Calculations on the etch step (*Si)3SiH + HF(g) + HF(g) → (*Si)3SiF + HF(g) + H2(g) (HF replacing H, with a second HF as the proton's relay) on Si(111) capped by a monolayer of H, one on each topmost Si (1.15 nm² cell) with transition-state theory on rev-vdW-DF2//r2SCAN+rVV10 (remark: r2SCAN+rVV10 missed its lab check on barriers) yield a log10 of the rate constant (s⁻¹) from the adsorbed state at 25 °C of -6.5, a log10 of the rate constant (s⁻¹) from the adsorbed state at 250 °C of 1.0 and a log10 of the rate constant (s⁻¹) from the adsorbed state at 600 °C of 4.9.